DFT results

[DFT (PBEsol)] barium fluorozirconate in Cmme, #67, Br-for-F substitution (Br_F) (3-fold site), 1 in 24 (remark: doubtful: a label or description may not fit the structure that was computed): mean separation between the doped site and its nearest neighbour (NN) = 2.793 Å
[HSE06 hybrid DFT] CsLi₂H₃O₃ in P2₁/m, #11, P-for-O substitution (P_O) (site 2 of 3), 8.33% P: mean separation between the doped site and its nearest neighbour (NN) = 1.421 Å, relative change in mean atomic volume = 17.25 %
[HSE06 hybrid DFT] LaSi₂TaO₈ in I4̄, #82, N-for-O substitution (N_O) (site 2 of 2), 1 in 32: mean separation between the doped site and its nearest neighbour (NN) = 1.756 Å
[r2SCAN meta-GGA] Rb₂NaTiF₆ in Fm3̄m, #225, Cl-for-F substitution (Cl_F), 1 in 24: mean separation between the doped site and its nearest neighbour (NN) = 2.376 Å, relative change in mean atomic volume = 4.205 %
[HSE06 hybrid DFT] sillimanite (Al2SiO5) in Pnma, As substituting for O (next to 1 Si), 1 in 20: mean separation between the doped site and its nearest neighbour (NN) = 2.224 Å, relative change in mean atomic volume = 2.831 %
[HSE06 hybrid DFT] Cs2LiMnO4 in Cmc21, F substituting for O (site 2 of 3), 1 in 16 (remark: doubtful: a label or description may not fit the structure that was computed): mean separation between the doped site and its nearest neighbour (NN) = 1.948 Å
[r2SCAN meta-GGA] BaSr₂MoN₄ in Pmn2₁, #31, P-for-N substitution (P_N) (site 1 of 3), 1 in 16: mean separation between the doped site and its nearest neighbour (NN) = 2.363 Å, relative change in mean atomic volume = 1.398 %
[r2SCAN meta-GGA] zinc metasilicate in Ibam, #72, Se-for-O substitution (Se_O) (site 1 of 3), 1 in 24: mean separation between the doped site and its nearest neighbour (NN) = 2.235 Å, relative change in mean atomic volume = -1.862 %
[r2SCAN meta-GGA] Ba2LaRuO6 in R-3, As substituting for O, 1 in 18 (remark: not the ground state): mean separation between the doped site and its nearest neighbour (NN) = 1.870 Å, relative change in mean atomic volume = 5.002 %